Task: estimate the LDA (VWN) result for Ba4ZnCd (space group Cmmm).
Answer: electronic DOS in a window of about ±0.4 eV centered on the Fermi energy 1.046 states/eV per atom